knock-on displacement of Ga in GaAs at a strain of −1% by PBEsol → Frenkel energy 4.34 eV
cesium cadmium orthophosphate (P63) by r²SCAN → formation energy per atom -2.18 eV/atom
TiZnPr2O6 (R-3) by r²SCAN → formation energy per atom -3.21 eV/atom
Pd/Ir(111) (ε = −2%) by RPBE with the computational hydrogen electrode → oxygen reduction overpotential 0.611 V
Sn5Nb2 (P-1), (0 0 1) facet by r²SCAN+rVV10 → surface energy σ 0.65 J/m2
ZnRuTh (Pnma) by PBEsol → theoretical electronic band gap 0.00 eV
HgNbS2 (P-6m2), (0001) surface by PBE → surface energy σ 0.07 J/m2
V3Zn2Ga2Al5 (I4/mmm) by r²SCAN → V/N 14.4 Å3/atom
RbRhPtPb2 (I-4m2) by PBE → calculated density 9.10 g cm⁻³, energy above the convex hull of competing phases 30 meV atom⁻¹, E_coh per atom 3.74 eV/atom, Fermi-level density of states 0.28 per eV per atom
Pr4O4Se3 (Amm2), (0 1 0) facet by the study of adsorption in HSE06 (starting from r²SCAN's structures) → energy of hydrogen adsorption with the Heyd–Scuseria–Ernzerhof (HSE06) functional -1.86 eV
potassium iodate (R3c) by r²SCAN → high-frequency dielectric constant ε∞ (r2SCAN) 3.27
LaCoSi2 (Cmcm), (061) surface by r²SCAN → surface energy σ 1.39 J/m2